Computed values

Cd5(BO3)3Br (Cm)
functional: r²SCAN
formation energy: -1.8 eV/atom

KMn2AuAs2 (I4mm)
functional: r2SCAN+rVV10
formation energy: -0.5 eV/atom

AgAlGeSe4 (I-4)
functional: r2SCAN+rVV10
density: 5.00 g/cm³
energy above competing phases: -8 meV/atom
cohesive energy: 3.66 eV/atom

LiMgIn (Pnma)
functional: r2SCAN, from the optical spectrum
plasma energy of the free electrons: 4.12 eV

PaUCo2 (Pmma)
functional: r2SCAN, from the Fermi surface
mean plasma frequency: 4.28 eV

Mn2ZnAs2 (P2/m)
functional: r²SCAN
hole mass in the heaviest direction: 5.14 mₑ
holes' distance to the next band at their edge: 0.18 eV
electrons' least distance to the next band, among the states near their edge: 0.00 eV
holes' least distance to the next band, among the states near their edge: 0.02 eV

ZrO(SO4) (I-4m2)
functional: GGA-PBEsol
largest coupling of a shear thickness vibration: 6.6 %
largest transverse coefficient e31,f of a clamped film: 2.17 C/m²
largest harvesting figure e31,f²/ε: 10.6 GPa

Mo3O9·H2O (P1)
functional: r²SCAN
calculated least direct gap: 2.80 eV